Simulation summary

| compound | symmetry | theory | magnetic moment per atom [Bohr magnetons per atom] |
|---|---|---|---|
| Na₈O₆Sn | R3̄ | r²SCAN+rVV10 | 0.0 |
| Na3CuZn2As3 | P-62m | r²SCAN+rVV10 | 0.0 |